When a phosphorus interstitial defect in Ti6N [P-31m, trigonal] is calculated with r2SCAN, the binding energy of an extra phosphorus atom to the host lattice is 1.36 eV, the relaxation volume of one P interstitial is 17.9 Å^3 and the change in total cell magnetisation on addition of one phosphorus atom is 0.00 μB.
We ran r²SCANh on Mg16Sn8Ge8P31N [P1, triclinic] and found that its formation energy from the elements is -0.40 eV atom⁻¹.
When Sc4Sb3S [R-3m, rhombohedral] is calculated with r²SCAN+rVV10, the weighted surface energy γ̄ (Wulff shape) is 0.71 J m⁻², the area fraction of the dominant facet family in the Wulff shape is 96 %, the flatness of the Wulff construction is 1, the elongation of the equilibrium crystal habit is 1.02, the ECS sphericity is 0.81 and the formation energy of a 5-nanometer particle is -1.190 eV atom⁻¹.
We ran r2SCAN on the (110) BaHgGeTe4 surface [Ama2, orthorhombic] and found that its specific surface energy is 0.25 J m⁻².